{"compound": "Ca2Ge3O8", "space_group": "C2/m, #12", "method": "GGA-PBEsol", "lowest optical phonon at the zone centre (negative if imaginary) [cm⁻¹]": 138.0}
{"compound": "ZnPdRhFe", "space_group": "F-43m, #216", "method": "MACE-MPA-0 (machine-learned potential)", "lowest optical phonon at the zone centre (negative if imaginary) [cm⁻¹]": 150.3}
{"compound": "Zn2Pt3V", "space_group": "P4/mmm, #123", "method": "MACE-MPA-0 (machine-learned potential)", "lowest optical phonon at the zone centre (negative if imaginary) [cm⁻¹]": 56.93}
{"compound": "CuPt4Co3", "space_group": "P4/mmm, #123", "method": "GGA-PBEsol", "lowest optical phonon at the zone centre (negative if imaginary) [cm⁻¹]": 55.91}